Sr5Ag2N (Fmmm) was studied in r2SCAN+rVV10, where its small-sphere absorption in water over the 400–700 nm range equals 36 μm²/μm³ and its small-sphere absorption in water over the 700–1350 nm range equals 14 μm²/μm³. P2Se (C2/m) was studied in r2SCAN+rVV10, where its avg. Bader vol. (P) equals 21.8 Å^3 and its avg. Bader vol. (Se) equals 32.7 Å^3. Within DFT (r2SCAN), Sc3GeN (Cmcm) is found to have a λ at the reflectance dip of 720 nm and a reflectance at the dip minimum of 36 %. Within DFT (r2SCAN), Ir9In5B4 (P-62m) is found to have a reflectivity at 450 nm of 47 %, a reflectivity at 550 nm of 51 %, a reflectivity at 633 nm of 55 % and a reflectivity at 650 nm of 55 %.